Calculated properties

| Crystal | Symmetry | Theory | Remark | Electron effective mass [m_0] |
|---|---|---|---|---|
| TaK3SeTe3 | R3m, rhombohedral | DFT-HSE06 | - | 0.97 |
| francium manganese chloride (FrMnCl3) | P6_3/mmc, hexagonal | DFT-r2SCAN | not the ground state | 1.68 |
| K4H4TeS3 | P1, triclinic | DFT-HSE06 | - | 0.41 |
| RuRbKSe2Cl4 | I-4m2, tetragonal | DFT-r2SCAN | - | 0.75 |